DFT results

LDA run on AlGaScZn [Pmmm] finished: DOS near E_F (about ±0.4 eV) = 0.326 states/eV per atom
TASK run on Ga2Ni5Pt [I4/mmm], Pb_Ga, substituted fraction x = 1/8 finished: DOS near E_F (about ±0.4 eV) = 0.683 states/eV per atom, spin polarisation of the electronic states near the Fermi level = -57.89 %, total spin moment per cell = 7.116 μB, largest on-site spin moment = 0.449 μB